Calculated properties

Q: What does r2SCAN give for Na3LaBi2S6 (C2/m, no. 12)?
A: The elastic constant C11 is 93.0 GPa, the elastic constant C12 is 29.1 GPa, the elastic constant C13 is 24.6 GPa, the elastic constant C22 is 92.8 GPa, the elastic constant C23 is 24.6 GPa and the elastic constant C33 is 58.3 GPa.